Computed values

V4W3Mo4 [C2/m, monoclinic] by r²SCAN (remark: metallic, and in good metals electrons carry most of the heat) → ratio of bulk to shear moduli (K/G) 2.64, longitudinal sound velocity vL 5.80 km s⁻¹, shear-wave speed cs 2.91 km s⁻¹, Debye velocity 3.26 km s⁻¹, Debye temperature (ΘD) 395 K, lower limit of lattice thermal conductivity 1.1 W/mK
BaAu2Bi2 [P21/m, monoclinic] by r2SCAN+rVV10 → ε″ (interband, 3 eV) 13, ε″ (interband, 5 eV) 6.7
La5Ga2Te [I4/mcm] by r²SCAN → N(EF) with SOC 0.90 per eV per atom
C22H24O4S2 [P-1, triclinic] by r2SCAN+rVV10 → calculated minimum direct energy gap 2.53 eV
TlBaMnBr5 [C2/c] by r2SCAN+U+rVV10 → formation energy relative to the convex hull 131 meV/atom, density 4.30 g cm⁻³, ΔHf (incl. SOC) -1.527 eV/atom
Sr2Ni3IrGe4 [P-4m2, tetragonal] by r²SCAN → intraband plasma frequency 4.27 eV, RMS Fermi velocity 5.08 ×10⁵ m/s, interconnect figure of merit ρλ 14.4 ×10⁻¹⁶ Ω m², minimum plasma frequency 2.79 eV, maximum plasma frequency 4.84 eV, electrical resistivity times electron mean free path (ρ·λ) for transport along the best axis 10.9 ×10⁻¹⁶ Ω m²
C6H16F2N2O6SU [P-1, triclinic] by r2SCAN+rVV10 → per-atom electron population of the occupied S(3p) states 1.2, sulfur 3p band centre (filled states only, valence band top at zero) -5.73 eV, per-atom electron population of the occupied F(2p) states 5.5, fluorine 2p band centre (filled states only, valence band top at zero) -2.87 eV
Zr4PdAg [P4/mmm] by r²SCAN → rigidity modulus 45.4 GPa, Young's modulus E 121 GPa, ν 0.33, density 7.75 g cm⁻³, bulk modulus of elasticity 118 GPa, universal anisotropy factor AU 1.4
ScMoF6 [Fm-3m] by HSE06 → calculated minimum direct energy gap 4.16 eV
K2Li14Zr3O14 [Immm] by r²SCAN → C44 48.5 GPa, C55 68.5 GPa, C66 39.6 GPa
LaRuC2 [Amm2, orthorhombic] by r²SCAN → C44 16.0 GPa, C55 45.7 GPa, C66 48.9 GPa
V5WRu4 [P4/mmm, tetragonal] by r²SCAN → λ_dip (reflectance) 520 nm, reflectivity at the bottom of the spectral dip 59 %